Simulation summary

The chromium-gold pair (Cr(i)–Au(Si)) in diamond cubic elemental silicon (charge 0, spin 3/2, about C3v symmetry, nucleus: Cr with 9 Si at 2.51 to 2.75 Å and 1 Au at 2.61 Å, part of the defect and with the most spin) was studied in hybrid DFT (HSE06) (remark: may be spin-contaminated; sensitive to the k-mesh), where its net spin on the atom (in its Voronoi cell) equals 3.735 electrons, its net s spin on the atom (in its PAW sphere) equals 0.042 electrons, its net p spin on the atom (in its PAW sphere) equals 0.037 electrons and its net d spin on the atom (in its PAW sphere) equals 3.490 electrons.
P on Si's site next to a vacancy of Zr in ZrSiO4 (I41/amd) (charge 0, spin 1/2, about C1 symmetry, nucleus: Si with 4 O at 1.60 to 1.70 Å, 1.7 Å from the atom with the most spin) was studied in DD-PBE0 on HSE06 geometries (remark: this charge is never the stable one), where its net spin on the atom (in its Voronoi cell) equals -0.004 electrons.
A chromium substitutional in diamond (carbon) (charge 0, spin 1, about Td symmetry, nucleus: Cr with 12 C at 1.78 to 2.57 Å, part of the defect and with the most spin) was studied in DD-PBE0 on HSE06 geometries, where its net spin on the atom (in its Voronoi cell) equals 1.923 electrons.
Within hybrid DFT (HSE06), the niobium-barium pair (Nb(Hf)–Ba(Hf)) in monoclinic hafnium(IV) oxide (charge 0, spin 1/2, about C1 symmetry, nucleus: Hf with 7 O at 2.03 to 2.22 Å, 2.17 Å from the atom with the most spin) (remark: this charge is never the stable one) is found to have a net spin on the atom (in its Voronoi cell) of -0.007 electrons, a net p spin on the atom (in its PAW sphere) of -0.001 electrons and a net d spin on the atom (in its PAW sphere) of -0.006 electrons.